Simulation summary

Ni(tmeda)Cl$_2$/purge/SiH$_3$CH$_3$/purge thermal ALD process for NiSi$_2$ on NiSi$_2$(111) (Si termination), doses: 10 Pa for 2 s then 100 Pa for 10 s, with 5 s purges, tmeda: tetramethylethylenediamine by a mean-field microkinetic model on rev-vdW-DF2 (worse than guessing on published processes) (remark: this model missed its lab check; growth from the precursor alone may be false; the model has no sink for the precursor's carbon, so any that stays limits growth; some by-products' volatility is assumed; saturation is unsure, as dense layers rebuild the surface; no growth of NiSi2; that may be false, as this functional puts deposition too far uphill) → net Ni growth per cycle (100 °C) 0.00 atoms/nm², net Si growth per cycle (100 °C) 0.00 atoms/nm²
AB-type thermal ALD of NiSi (A = Ni(TMEDA)Cl$_2$, B = Si$_3$H$_8$) on the Ni,Si-terminated NiSi(111) surface, doses: 10 Pa for 2 s then 100 Pa for 10 s, with 5 s purges, tmeda: tetramethylethylenediamine by a mean-field microkinetic model on RPBE//rev-vdW-DF2 (worse than guessing on published processes) (remark: this model missed its lab check; growth from the precursor alone may be false; the model has no sink for the precursor's carbon, so any that stays limits growth; some by-products' volatility is assumed; the precursor may be bound too weakly, as this method favours another spin; self-limited growth, off the film's composition) → net Ni growth per cycle (200 °C) 0.44 atoms/nm², net Si growth per cycle (200 °C) 0.22 atoms/nm²
thermal ALD of Ni2Si on Ni-terminated δ-Ni2Si(100) (axes b < a < c) from Ni(iPr-amd)2, then SiHCl3, then H2, doses: 10 Pa for 2 s then 100 Pa for 10 s then 100 Pa for 10 s, with 5 s purges, iPr-amd: N,N'-diisopropylacetamidinate by a mean-field microkinetic model on rev-vdW-DF2 (worse than guessing on published processes) (remark: this model missed its lab check; growth from the precursor alone may be false; the model has no sink for the precursor's carbon, so any that stays limits growth; unlimited, CVD-like growth from an endless supply of gas, off the film's composition, with solid C favoured) → net Ni growth per cycle (200 °C) 31 atoms/nm², net Si growth per cycle (200 °C) 1.5 atoms/nm²